DFT results

Calculations on an O atom (bonded to 3 In and 1 Ga; 3.10 Å from the defect) at an O vacancy holding two H (charge 0; as two H on metals; the missing O was bonded to 2 In, 1 Ga and 1 Zn; nearest metals Ga at 2.0 Å, In at 2.4 Å, Zn at 2.4 Å, In at 2.5 Å and In at 3.2 Å) in amorphous In-Ga-Zn-O (In:Ga:Zn = 4:1:1) with HSE06 on r2SCAN geometries (remark: such values missed their lab check; a learned potential made the glass) yield a C_Q(¹⁷O) of 3.47 MHz. Calculations on an O atom (bonded to 1 In, 1 Ga and 2 Zn; 2.50 Å from the defect) at interstitial H (charge -1; as H on metal; nearest metals Zn at 1.7 Å, Ga at 1.8 Å, Zn at 2.2 Å, Ga at 2.9 Å and Ga at 3.1 Å) in low-density a-InGaZnO₄ (ρ = 5.53 g/cm³) with LAK on r2SCAN geometries (remark: such values missed their lab check; a learned potential made the glass; usually not the lowest form at this charge) yield a C_Q(¹⁷O) of 3.32 MHz. With r2SCAN with semicore states, we obtain for an O atom (bonded to 1 Ga and 3 Zn at 1.88 to 2.17 Å) in amorphous gallium zinc oxide with an atomic Ga:Zn ratio of 1:5 (melt-quench model no. 1, without defects) (remark: such values missed their lab check; a learned potential made the glass; the sign means little, as η is near 1) a C_Q(¹⁷O) of -2.41 MHz. With LAK on r2SCAN geometries, we obtain for an O atom (bonded to 3 In and 1 Zn; 2.88 Å from the defect) at an O vacancy holding two H (charge +2; as one H on metal and a hydroxyl; the missing O was bonded to 2 In, 1 Ga and 1 Zn; nearest metals Zn at 1.9 Å, In at 2.2 Å, Ga at 2.4 Å, In at 2.6 Å and Zn at 3.2 Å) in amorphous In-Ga-Zn-O (In:Ga:Zn = 2:1:2) (remark: such values missed their lab check; a learned potential made the glass) a C_Q(¹⁷O) of 3.10 MHz. With LAK on r2SCAN geometries, we obtain for an O atom (bonded to 1 In and 3 Zn; 3.56 Å from the defect) at interstitial H (charge -1; as a hydroxyl; nearest metals Zn at 2.2 Å, Zn at 2.4 Å, Zn at 2.4 Å, Ga at 2.6 Å and In at 2.9 Å) in amorphous In-Ga-Zn-O (In:Ga:Zn = 1:1:4) (remark: such values missed their lab check; a learned potential made the glass; it may ionize in a larger cell; metals trap two of the electrons, and in HSE06 such forms are almost never as stable as charge +1) a C_Q(¹⁷O) of -2.33 MHz. With HSE06 on r2SCAN geometries, we obtain for an O atom (bonded to 4 In at 2.10 to 2.24 Å) in amorphous indium gallium oxide with an atomic In:Ga ratio of 3:1 (melt-quench model no. 4, without defects) (remark: such values missed their lab check; a learned potential made the glass) a C_Q(¹⁷O) of -2.12 MHz. Calculations on an O atom (bonded to 3 In and 1 Ga; 2.89 Å from the defect) at interstitial H (charge -1; as H on metal; nearest metals Zn at 1.8 Å, In at 1.8 Å, Ga at 2.3 Å, Zn at 2.6 Å and In at 3.5 Å) in amorphous In-Ga-Zn-O (In:Ga:Zn = 3:1:2) with LAK on r2SCAN geometries (remark: such values missed their lab check; a learned potential made the glass; usually not the lowest form at this charge; the sign means little, as η is near 1) yield a C_Q(¹⁷O) of 1.90 MHz. With LAK on r2SCAN geometries, we obtain for an O atom (bonded to 1 Ga and 3 Zn; 2.85 Å from the defect) at interstitial H (charge -1; as a hydroxyl; nearest metals Zn at 2.5 Å, Ga at 2.5 Å, In at 2.6 Å, Zn at 2.6 Å and Zn at 2.9 Å) in amorphous In-Ga-Zn oxide (In:Ga:Zn = 1:3:6) (remark: such values missed their lab check; a learned potential made the glass; metals trap two of the electrons, and in HSE06 such forms are almost never as stable as charge +1; includes a lasting rearrangement of the glass) a C_Q(¹⁷O) of -2.67 MHz. Calculations on an O atom (bonded to 1 In and 2 Ga at 1.86 to 2.09 Å) in amorphous In-Ga-Zn oxide (In:Ga:Zn = 1:4:1) (defect-free, quenched sample 2) with r2SCAN with semicore states (remark: such values missed their lab check; a learned potential made the glass) yield a C_Q(¹⁷O) of 5.13 MHz. Calculations on an O atom (bonded to 2 In and 2 Zn at 2.07 to 2.24 Å) in amorphous In-Ga-Zn-O (In:Ga:Zn = 5:1:6) (melt-quench model no. 4, without defects) with r2SCAN with semicore states (remark: such values missed their lab check; a learned potential made the glass) yield a C_Q(¹⁷O) of -3.81 MHz. With r²SCAN, we obtain for an O atom (bonded to 2 In and 1 Ga; 2.78 Å from the defect) at an O vacancy holding one H (charge +1; as H on metal; the missing O was bonded to 2 In, 1 Ga and 1 Zn; nearest metals In at 2.1 Å, In at 2.3 Å, Ga at 2.3 Å, Zn at 3.0 Å and Zn at 3.4 Å) in amorphous In-Ga-Zn-O (In:Ga:Zn = 2:1:3) (remark: such values missed their lab check; a learned potential made the glass) a C_Q(¹⁷O) of 4.70 MHz and an EFG asymmetry parameter η of 0.24. With LAK on r2SCAN geometries, we obtain for an O atom (bonded to 4 In; 3.02 Å from the defect) at an O vacancy holding one H (charge +1; as H on metal; the missing O was bonded to 3 In; nearest metals In at 1.9 Å, In at 2.0 Å, In at 2.9 Å, In at 3.6 Å and In at 3.7 Å) in a-In₂O₃ (remark: such values missed their lab check; a learned potential made the glass) a C_Q(¹⁷O) of 2.71 MHz. With LAK on r2SCAN geometries, we obtain for an O atom (bonded to 2 Ga and 1 Zn at 1.83 to 1.99 Å) (the lower in coupling of 2 such) in amorphous gallium zinc oxide with an atomic Ga:Zn ratio of 5:1 (melt-quench model no. 2, without defects) (remark: such values missed their lab check; a learned potential made the glass) a C_Q(¹⁷O) of 4.02 MHz. With r²SCAN, we obtain for an O atom (bonded to 3 In and 1 Ga; to 2 In and 1 Ga without the defect; 3.78 Å from the defect) at interstitial H (charge -1; as a hydroxyl; nearest metals In at 2.6 Å, In at 2.6 Å, In at 2.7 Å, Ga at 2.8 Å and In at 2.8 Å) in amorphous In-Ga-Zn-O (In:Ga:Zn = 2:2:1) (remark: such values missed their lab check; a learned potential made the glass; it may ionize in a larger cell; metals trap two of the electrons, and in HSE06 such forms are almost never as stable as charge +1; the sign means little, as η is near 1) a C_Q(¹⁷O) of -3.81 MHz and an EFG asymmetry parameter η of 0.95. Calculations on an O atom (bonded to 3 In and 1 Zn; 3.29 Å from the defect) at an O vacancy holding one H (charge -1; as H on metal; the missing O was bonded to 1 In, 1 Ga and 2 Zn; nearest metals Ga at 1.7 Å, Zn at 2.1 Å, In at 2.5 Å, Zn at 2.9 Å and Zn at 3.5 Å) in amorphous In-Ga-Zn oxide (In:Ga:Zn = 4:2:3) with r²SCAN (remark: such values missed their lab check; a learned potential made the glass; it may ionize in a larger cell; metals trap two of the electrons, and in HSE06 such forms are almost never as stable as charge +1) yield a C_Q(¹⁷O) of -2.70 MHz and an EFG asymmetry parameter η of 0.28. Calculations on an O atom (bonded to 2 In and 1 Ga; 2.83 Å from the defect) at an O vacancy (charge 0; the missing O was bonded to 1 In and 2 Ga; nearest metals Ga at 1.5 Å, Ga at 1.6 Å, In at 2.3 Å, In at 3.5 Å and Ga at 3.6 Å) in amorphous In-Ga oxide (In:Ga = 1:1) with r²SCAN (remark: such values missed their lab check; a learned potential made the glass; includes a lasting rearrangement of the glass) yield a C_Q(¹⁷O) of 5.86 MHz and an EFG asymmetry parameter η of 0.36. With LAK on r2SCAN geometries, we obtain for an O atom (bonded to 2 Ga and 1 Zn; 2.74 Å from the defect) at an O vacancy (charge 0; the missing O was bonded to 1 In and 3 Ga; nearest metals Ga at 1.4 Å, Ga at 1.5 Å, Ga at 2.4 Å, In at 2.4 Å and Ga at 3.2 Å) in amorphous In-Ga-Zn-O (In:Ga:Zn = 1:3:2) (remark: such values missed their lab check; a learned potential made the glass) a C_Q(¹⁷O) of -5.55 MHz. Calculations on an O atom (bonded to 3 In and 1 Zn; 2.96 Å from the defect) at interstitial H (charge -1; as H on metal; nearest metals Ga at 1.9 Å, In at 2.0 Å, Zn at 2.5 Å, In at 3.0 Å and In at 3.1 Å) in amorphous In-Ga-Zn-O (In:Ga:Zn = 2:1:1) with r²SCAN (remark: such values missed their lab check; a learned potential made the glass; usually not the lowest form at this charge) yield a C_Q(¹⁷O) of 1.78 MHz and an EFG asymmetry parameter η of 0.59.